First-principles data

Compound, Symmetry, Method, Calculated difference between the minimum direct gap and the fundamental gap with the optimally tuned hybrid functional [eV]
ordered In₀.₇₅Ga₀.₂₅P, I-42m, "an optimally tuned hybrid (PBE-based, with a spin-orbit correction)", 0.00